Crystal  Symmetry  System  expt.  Theory  Remark  Result
triclinic C14H14N4O6  P-1, #2  at a pressure of 1.5 GPa  -  PET-OMat-S+D3(BJ) (machine-learned potential)  without LO-TO splitting  maximum zone-center phonon frequency (no LO-TO splitting) 3357 cm^-1
trigonal AlB2NSb2  P3m1, #156  -  -  LDA  -  minimum optical phonon frequency ω_min at the Γ point (imaginary modes negative) 67.05 cm^-1
trigonal KMgIrCl6  P312, #149  -  -  r2SCAN  doubtful  electron effective mass 3.88 mₑ
MgS  F-43m  -  -  PET-OMAD-S (machine-learned potential)  -  energy per atom referenced to the P3m1 structure 1.85 meV atom⁻¹
ThCr2Ge2  I4/mmm  at 5 GPa  -  r2SCAN  -  density of states N(E) averaged over approximately EF ± 0.2 eV 0.387 states/eV per atom; largest on-site spin moment 3.201 Bohr magnetons
rhombohedral Cs4BeAs2  R-3m, #166  -  -  WC  -  calculated direct band gap 1.140 eV
hexagonal Y3MnAl3Si2  P-62m, #189  -  -  MS2  -  density of states N(E) averaged over approximately EF ± 0.2 eV 0.434 states/eV per atom; spin polarisation in the vicinity of the Fermi level -33.09 %; largest on-site spin moment 2.582 Bohr magnetons
orthorhombic Cu2HgSnS2Te2  Fmm2, #42  -  -  HSE06  doubtful  calculated direct band gap 0.313 eV
ilmenite CdSnO3  R-3  -  CdSnO3 (perovskite structure, Pnma): longitudinal speed of sound = 6.33 km/s (polycrystal), transverse speed of sound = 3.38 km/s (polycrystal)  PBEsol  -  elastic stiffness coefficient c33 171.3 GPa; elastic stiffness coefficient c44 31.38 GPa; isotropic Poisson ratio (VRH) 0.358; longitudinal wave speed cL in a polycrystal 5.372 km s⁻¹; vt (polycrystal) 2.529 km s⁻¹; Debye temperature from elastic wave velocities 359.8 K
Mn2FeNi3  P4/mmm  -  -  HSE06  -  calculated VBM–CBM gap 0.00 eV
rhombohedral Ca8InN4  R-3m, #166  -  -  PET-OMat-S (machine-learned potential)  -  formation energy -0.71 eV/atom
tetragonal CFN  I4mm, #107  at a pressure of 2 GPa  -  rev-vdW-DF2  -  strong-absorption onset (α = 10 μm⁻¹) 6.967 eV; reflectance R at λ = 589 nm 5.860 %; refractive index n (λ = 589 nm) 1.639; 589 nm extinction coefficient 0.000; refractive index n (λ = 193 nm) 2.141; 193 nm extinction coefficient 0.074
tetragonal BSb  P42/mnm, #136  sheared by +3.6% between the [110] and [001] axes  -  TASK  -  calculated direct band gap 1.036 eV
rhombohedral Sn5SSe3Te  R3m, #160  at a pressure of 4 GPa  -  PBEsol  -  relative volume change -6.205 %
trigonal WSnS2Se2  P-3m1, #164  -  -  HSE06  doubtful: it includes the strain energy of another functional's geometry  formation energy -0.27 eV/atom
rhombohedral Pb3Cd2S3Te2  R3m, #160  -  -  PET-MAD-S 1.6 (machine-learned potential)  -  minimum optical phonon frequency ω_min at the Γ point (imaginary modes negative) 30.28 cm^-1
monoclinic Ti3Nb2C4  C2/m, #12  biaxial ε∥ = -3.6%, (010) plane  -  r2SCAN  -  atomic volume 11.1 Å3/atom
tetragonal CsKSe  P4/nmm, #129  at the lattice parameters of CsTlSe  -  SCAN  -  strong-absorption onset (α = 10 μm⁻¹) 3.606 eV; reflectance R at λ = 589 nm 12.36 %; refractive index n (λ = 589 nm) 2.084; 589 nm extinction coefficient 0.000; refractive index n (λ = 193 nm) 1.274; 193 nm extinction coefficient 1.081
NbV3Rh12  Im-3m  -  -  PET-MAD-S 1.6 (machine-learned potential)  without LO-TO splitting  maximum zone-center phonon frequency (no LO-TO splitting) 250 cm^-1
trigonal Sn2Mo2S3Se5  P3m1, #156  -  -  HSE06  -  calculated VBM–CBM gap 0.00 eV
SrCaPd2O6  Amm2  -1.6% uniaxial strain along [010]  -  LAK  doubtful  electron effective mass 1.40 mₑ
tetragonal BaCu2O4  I41/a, #88  -  -  MACE-MPA-0 (machine-learned potential)  -  G_VRH 29.93 GPa; aggregate Young's modulus Y (VRH) 80.98 GPa; elastic stiffness coefficient c11 124.4 GPa; elastic stiffness coefficient c12 64.19 GPa; elastic stiffness coefficient c13 66.17 GPa; elastic stiffness coefficient c33 202.8 GPa
Ti5Co4Al  P4/mmm  -  -  mBEEF  doubtful  magnetic moment 0.41 μB per atom
trigonal Mo4Co3Ir3  P3m1, #156  -  -  r2SCAN  -  density 13.48 g cm⁻³; mean nearest-neighbour (NN) spacing 2.629 angstrom; lattice constant a 2.719 angstrom; cell length c 21.89 angstrom; mean distance d_avg of the 12 nearest atoms from the Ir site 2.679 angstrom
monoclinic CrSi  P21/c, #14  -3% uniaxial deformation along [100]  -  r2SCAN  -  distance from Si to its farthest first-shell neighbor 2.908 angstrom; average lateral strain 0.919 %
cubic CoPd  Pm-3m, #221  -  -  PBEsol  -  formation energy 0.21 eV/atom
trigonal CsGeSbCl6  P312, #149  -  -  r2SCAN  -  density 2.780 g cm⁻³; mean nearest-neighbour (NN) spacing 2.760 angstrom; lattice constant a 6.908 angstrom; cell length c 7.805 angstrom; mean distance d_avg of the 2 nearest atoms from the Cl site 2.673 angstrom
ScGe2BiSe5  R3m  -  -  LDA  -  formation energy -0.69 eV/atom
rhombohedral LiGaMn2O6  R3, #146  FM spin arrangement  -  LDA+U  -  magnetic moment 0.60 μB per atom
SrAuGa6  P4/mmm  -  -  r2SCAN  -  B0 68 GPa
trigonal Sc3UCo6Ge2  P3m1, #156  biaxial ε∥ = +3%, (0001) plane  -  HSE06  -  density of states N(E) averaged over approximately EF ± 0.4 eV 0.494 states/eV per atom; E_strain 15.92 meV atom⁻¹; mean in-plane stress σ∥ (positive = tensile) 6.178 GPa
monoclinic Te4As3PS2  Cm, #8  -  -  HSE06+D3(BJ)  doubtful: it includes the strain energy of another functional's geometry  formation energy 0.06 eV/atom